PBEsol on rescaled r2SCAN geometries predicts that the Ru-C pair (Ru on Cu's site and interstitial C) in CuAl2 (I4/mcm) (θ phase structure, 96-site supercell, 3.92 Å apart, sharing 1 host neighbour, C beside 4 Al) (remark: not checked against measurements; may not be converged with the k-mesh) has an E$_{bind}$ (> 0 attractive, < 0 repulsive) of 0.065 eV. ωB97M-V//r2SCAN+rVV10 predicts that C$_{2}$H$_{4}$ on mono-Cl-terminated Ge(100)-(2×1), both dimer atoms carrying one Cl each (coverage 0.78 per nm², reacted: 2 of its C on 1 Ge, inserted into a surface bond, and in the surface 1 Ge-Ge bond opened) (remark: not checked against measurements; other products may be lower) has a reactive adsorption energy from the gas (negative if exothermic) of -0.95 eV. r2SCAN+rVV10 predicts that initially clean Rh(111) after adsorption of 1.3 N atoms per nm² (simulation cell with a 0.75 nm² cross-section parallel to the surface) (remark: its electronic state is in doubt; r2SCAN+rVV10's magnetism here may be an artefact) has a mean Bader charge (added N bonded to 3 Rh, in an hcp hollow) of -0.72 e and a mean N-Rh bond length (added N bonded to 3 Rh, in an hcp hollow) of 1.886 Å. optB86b-vdW on r2SCAN geometries predicts that Sb migration by the vacancy mechanism in TiSi2 (Fddd) (on Si's site, paired with a vacancy of Si, axes a < b < c, rich limits set by the pure elements or spontaneous vacancies, ignoring other compounds) (remark: the same calculation in r2SCAN missed its lab check; diffusion in real samples may be far faster) has an E$_{a}$ for diffusion, equilibrium c$_{v}$, Ti-rich of 2.11 eV and an E$_{a}$ for diffusion, equilibrium c$_{v}$, Si-rich of 2.94 eV. CCSD(T)//ωB97X-D3(BJ) gives the process HfCl$_{3}$(NSi$_{2}$H$_{6}$)(g) + e⁻ → HfCl$_{3}$(g) + NSi$_{2}$H$_{6}$⁺(g, rearranged) + 2e⁻ (remark: not checked against measurements) a thermodynamic threshold energy at 0 K of 10.84 eV. r²SCAN predicts that Ni at the Ir(111)/β-Si$_{3}$N$_{4}$(0001) coincidence interface (1 solute per 1.60 nm², 25:3 surface unit cell match, twist angle 30°, Si$_{3}$N$_{4}$ strain 3.2% and 3.2%) (remark: this method missed its lab check; an idealized interface, with no sites tried inside the Si3N4; the fracture surfaces are metastable; includes a transfer of charge that parted faces wouldn't have) has a Rice-Wang embrittlement energy per solute atom, signed negative for embrittlers and positive for cohesion enhancers, solute ending up on the Si$_{3}$N$_{4}$ fracture surface of 0.86 eV and a change in interfacial work of separation ΔW$_{sep}$ per area, solute on the Si$_{3}$N$_{4}$ side after fracture of 0.09 J/m^2. PBEsol on r2SCAN geometries gives vacancy-mediated silicon diffusion in hafnium boride HfB$_{2}$ (No. 191) (on the Hf sublattice, in a pair with one Hf vacancy) (remark: not checked against measurements; may not be converged with the cell's size) a solute–vacancy binding energy (positive = attractive) of 0.91 eV. r²SCAN gives the Ge-C pair (Ge on Si's site and C off-centre on a vacant Ni site) in NiSi (Pnma) (MnP type structure, 96-site supercell) a Ge–C distance in the lowest-energy configuration found of 3.04 Å. HSE06 ΔSCF on r2SCAN+rVV10 geometries predicts that a Si atom (in C4H13N2Si; bonded to H and 2 N, and to O of the surface) of the adsorbed product of the step O-H* + SiH(NMe2)3 → O-SiH(NMe2)2* + HNMe2 on hydroxylated α-Al$_{2}$O$_{3}$(0001) (5.1 terminal OH/nm², 5.1 bridging OH/nm²) (areal coverage of 0.73 per square nanometer) (remark: its lab check passed, but had no case like this; the product may have lower forms) has a binding energy E$_{b}$ of the silicon 2p3/2 level with respect to the vacuum level of the surface without adsorbates (calibrated to one measured line) of 106.63 eV. r²SCAN predicts that a gold dopant on a gallium site (AuGa) in gallium phosphide GaP (charge -2, atom: P with 3 Ga at 2.31 Å and 1 Au at 2.39 Å, 2.4 Å from the defect) has a ground-state q$_{Bader}$(P) of -0.62 e and a Δq$_{Bader}$(P) relative to the pristine bulk of 0.18 e. r2SCAN molecular dynamics gives the recoil ejection of OH from the surface of hydroxylated monoclinic HfO2(-111), with 2.3 terminal OH, 2.3 bridging OH and 2.3 H2O per nm² (OH launched as a whole along the outward normal, its O having 1 bond to surface Hf and lying 0.56 Å below the outermost atom, 1.31 nm² surface cell, T = 0 K) (remark: not checked against measurements; the fragment may still share charge with the slab where its flight was stopped; the threshold for a recoil of one of its atoms alone could be quite different) a min. recoil energy required for ejection of 7.78 eV and a ratio of the recoil energy threshold to the removal energy with atoms held fixed of 1.29. r2SCAN+rVV10 predicts that the reaction O-H* + Si(OMe)4 + MeNH2 → O-Si(OMe)3* + MeOH + MeNH2 (first ligand exchange) on OH-terminated α-cristobalite SiO$_{2}$(101) with 4.9 OH nm⁻² as single silanols (calculated in a cell of 1.63 square nanometers) has a highest occupied level of the slab relative to the vacuum level before the reaction of -8.31 eV, an E$_{LUMO}$ of the slab vs. vacuum (before the step) of -1.60 eV, a highest occupied orbital energy E$_{HOMO}$ of the reacted slab (vacuum level at zero, any gaseous product desorbed) of -7.27 eV and a position of the reacted slab's lowest empty electronic state relative to E$_{vac}$ after release of any product gas of -0.93 eV. r2SCAN+rVV10 predicts that a free-standing (0001) film of 4 cation layers cut from hexagonal (P-3m1) La2O3 (indexed on a 3.9 × 3.9 × 6.1 Å cell, 2×2 cell, with 3 × (O replaced by 2 F) on each face per 53 Å² cell) (remark: not checked against measurements; the film left that phase as it relaxed, and what it became depends on the search; the phase may yet survive in DFT) has a mean cation–F bond length for F with cation coordination number 3, film interior of 2.64 Å and a Bader charge of interior F coordinated by 3 cations, averaged of -0.84 e. r2SCAN+rVV10 gives the reaction Ge-Se + H2O → Ge-OH + H-Se of one molecule with one Ge-Se bond in GeSe$_{2}$ with an amorphous structure (one typical bond, r = 2.4 Å, θ(Ge–Se–Ge) = 101°, nearest neighbors of attacked Ge: 4 Se, of leaving Se: 2 Ge) (remark: barely checked against measurements; a learned potential made the glass; probably about 0.2 eV too low, to judge by coupled cluster on molecules; the highest of 2 saddles) a saddle-point energy (isolated molecule + pristine glass taken as zero) of 0.99 eV and a reaction barrier measured from the molecule's most stable state beside the bond of 1.39 eV. HSE06 on r2SCAN+rVV10 geometries gives Ga-doped wurtzite Zn$_{0.67}$Mg$_{0.33}$O with Ga on 8.33% of cation sites and charge-compensating vacancies on 4.17% of cation sites (stress-free, single Zn$_{26}$Mg$_{16}$Ga$_{4}$O$_{48}$ special quasirandom structure, collective polarization reversal through the hexagonal-BN-like intermediate) (remark: not checked against measurements) a polarisation switching barrier of 38.1 meV per formula unit. harmonic transition-state theory on RPBE//rev-vdW-DF2 predicts that the reaction HCOOH* → CHOH* + O* on Ru(10$\bar{1}$5) precovered with 0.6 p-cymene per nm² (1.69 nm² cell, cymene: p-cymene) (remark: the barrier may be far too high, as the path may not begin at the reactant's lowest pose; the search may have missed a lower arrangement of the layer; any barrier to entering the layer is left out) has a decadic logarithm of the reactive sticking coefficient at 300 °C in the absence of blocking by the layer of -7.7. PBE0-D3(BJ)/SMD//B3LYP-D4 gives the reaction of the SiCN model cluster Si(CH$_{2}$SiH$_{3}$)(OH)$_{2}$-NHSiH$_{3}$ with OH⁻ and N(CH$_{3}$)$_{4}$⁺ in water that breaks the Si–N bond (associative route in 1 M pre-associated etchant with 3 extra explicit solvent waters, an alternative to the lowest-lying route located) (remark: this method missed its lab check; ωB97M-V's Si-N barriers are far below those from measured etch rates) a Gibbs free energy of activation ΔG‡ at 25 °C for the greatest climb from the reactants or any previously reached minimum of 71.9 kJ/mol. RPBE//r2SCAN+rVV10 gives the reaction C2H2(g) → C2H2* (addition to dangling bonds; one C atom bonds to the bare site) at a bare Si atom on otherwise H-covered 3C-SiC(001)-2×1 (a neighbouring Si bears H, 1.52 nm² cell) (remark: r2SCAN+rVV10 missed its lab check on barriers) an E$_{a}$ (relative to the adsorbed state) of 0.21 eV, a transition-state energy relative to the separated reactants of 0.30 eV, a reverse activation energy of 0.76 eV and an E$_{a}$,overall (largest energy increase from any state to a later one) of 0.30 eV. optB88-vdW//rev-vdW-DF2 predicts that the reaction acac* → CH3C(CH)O* + CH3CO* on Ir(100) (acac: acetylacetonate) (remark: not checked against measurements) has a ΔE$_{r}$ (each adsorbed species calculated separately) of -0.71 eV. PBEsol + defect scattering theory gives interstitial chlorine ($\mathrm{Cl_{i}}$) in Al$_{6}$Re intermetallic (No. 63) (remark: not checked against measurements; only the initial slope, as a whole at.% may add far less; a host atom left its site as it relaxed) a direction-averaged residual resistivity per atomic percent in the dilute limit of 45.4 μΩ cm per at.%. r²SCAN predicts that an O atom (bonded to 3 In and 1 Zn; 3.34 Å from the defect) at interstitial H (charge -1; as a hydroxyl; nearest metals In at 2.6 Å, In at 2.8 Å, In at 2.8 Å, In at 2.8 Å and In at 3.2 Å) in non-crystalline In-Zn oxide of metal composition In:Zn = 2:1 (remark: such values missed their lab check; a learned potential made the glass; it may ionize in a larger cell; metals trap two of the electrons, and in HSE06 such forms are almost never as stable as charge +1; includes a lasting rearrangement of the glass) has a nuclear quadrupole coupling constant C_Q of ¹⁷O of -2.02 MHz and an electric-field-gradient (EFG) asymmetry η of 0.66. LDA gives Hf$_{0.5}$Zr$_{0.5}$O$_{2}$:Ga (Pca2₁, 12.5% cation-site substitution, 3.12% of O sites vacant for charge balance) ((001)-oriented film at 0% epitaxial strain, biaxial, one Hf$_{14}$Zr$_{14}$Ga$_{4}$O$_{62}$ special quasirandom structure, uniform switching through the Pbcm phase, oxygen ions passing through the cation planes) (remark: the same calculation in r2SCAN+rVV10 missed its lab check; includes an atom's hop to another site; real films switch at far lower fields) an E$_{c}$ (intrinsic, max. path slope, forward) of 17.1 MV/cm and an intrinsic E$_{c}$ from the steepest slope of the path (backward) of 13.7 MV/cm. r²SCAN predicts that a Ga atom (neighbours O at 1.82, 1.84 and 1.85 Å; H at 1.62 Å; nearest metal Ga at 3.11 Å; 1.62 Å from the defect) at an O vacancy holding one H (charge -1; as H on metal; the missing O was bonded to 3 Ga; nearest metals Ga at 1.8 Å, Ga at 1.8 Å, Ga at 2.5 Å, Ga at 3.4 Å and Ga at 3.7 Å) in non-crystalline Ga-Zn oxide of metal composition Ga:Zn = 5:1 (remark: not checked against measurements; a learned potential made the glass; metals trap two of the electrons; without the cell's charged background, about 0.2 eV higher per unit of positive charge; with the core hole its sign may differ) has an initial-state contribution to the Ga 1s binding energy shift from the average over Ga atoms in the defect-free film of 0.17 eV and an initial-state gallium 1s core-electron binding energy minus that of the same atom without the defect of 0.15 eV. DD-PBE0 on HSE06 geometries predicts that interstitial Ir in β-Si3N4 (P63/m) (charge +1, spin 1, about S6 symmetry, nucleus: Ir with 6 N at 2.46 Å and 6 Si at 2.81 Å, part of the defect and with the most spin) has a Voronoi spin population of the atom of 1.569 electrons. a mean-field microkinetic model on RPBE//rev-vdW-DF2 (worse than guessing on published processes) predicts that thermal ALD of Cu on the Cu(111) surface from alternating pulses of [CuI]3 and (CH3)2NNH2 (doses: 10 Pa for 2 s then 100 Pa for 10 s, with 5 s purges) (remark: this model missed its lab check; growth may be false or begin too cold, as the functionals may put it too far downhill; unlimited, CVD-like growth from an endless supply of gas) has a net areal density of Cu atoms added per cycle at 300 °C of 0.20 atoms/nm² and a net areal density of Cu atoms added per cycle at 400 °C of 8.1 atoms/nm². r2SCAN+rVV10 gives an F atom (bonded to Si of the surface; F-surface Si 1.60 Å) of reacted ClF3 (split into Cl (on Si), 2 × F (on Si) and Cl2FSi (with Cl2Si from the slab, with no bond to the surface)) on Si(111), with one Cl on each top Si atom (coverage 0.87 per nm²) (remark: other products may be lower) a vertical distance above the highest heavy atom of the adsorbate-free surface of -0.5 Å. binary-encounter-Bethe (BEB) theory on G0W0 levels//ωB97X-D3(BJ) predicts that gaseous ReO2Cl (name: chlorodioxorhenium) (remark: not checked against measurements) has a Maxwellian electron-impact ionization rate coefficient at T$_{e}$ = 2 eV of 1.9e-16 m³/s, a Maxwellian electron-impact ionization rate coefficient at T$_{e}$ = 3 eV of 1.7e-15 m³/s, a Maxwellian electron-impact ionization rate coefficient at T$_{e}$ = 5 eV of 1.2e-14 m³/s and a Maxwellian electron-impact ionization rate coefficient at T$_{e}$ = 10 eV of 6.8e-14 m³/s. RPBE on rescaled rev-vdW-DF2 geometries gives Pd in place of one Si atom 1.9 Å below the Si-terminated NbSi2(10-12) surface (remark: the same calculation in rev-vdW-DF2 missed its lab check on pure metals) a Pd_Si defect formation energy with chemical potentials from solid Pd and solid Si of 1.16 eV and a segregation energy E$_{seg}$ with respect to the same type of site at a depth of 4.1 Å (negative if this site is favoured) of -0.24 eV. RPBE on r2SCAN geometries gives a palladium dopant on a gold site (PdAu) in AuAl$_{2}$ intermetallic (No. 225) (rich limits from the elemental reference phases or the onset of spontaneous vacancy formation, neglecting secondary compound phases) (remark: not checked against measurements) a dissolution energy of Pd from bulk Pd (Au-rich) of -0.66 eV and a dissolution energy of Pd from bulk Pd (Al-rich) of -1.91 eV. rev-vdW-DF2 predicts that the reaction W((CH3)3CN)2(N(CH3)2)2* → W((CH3)3CN)(N(CH3)2)2* + (CH3)3CN* on W(110) (remark: this method puts whole depositions too far uphill) has a ΔE$_{r}$ (each adsorbed species calculated separately) of -1.70 eV. DD-RSH-CAM gives a boron dopant on a tin site (BSn) in inverse spinel Zn$_{2}$SnO$_{4}$ (No. 91) (remark: this method missed its lab check on levels) a photoluminescence linewidth at 300 K for recombination of a conduction-band electron with the defect in charge state 0 of 0.71 eV. ωB97M-V//r2SCAN+rVV10 predicts that the ligand transfer F* + Al(CH3)3 → CH3* + AlF(CH3)2, which hands CH3 to a top Sc atom (originally bonded to 6 F) on six-coordinated surface site of ScF$_{3}$(100) (simulation cell with a 1.62 nm² cross-section parallel to the surface) (remark: not checked against measurements) has a ΔE$_{ads}$ before reaction (negative if bound) of -1.90 eV, an overall reaction energy, separated reactants to separated products of 0.49 eV, an energy change from the separated reactants to the products as adsorbed, desorption not included of -2.00 eV and a desorption energy of the product molecule of 2.49 eV.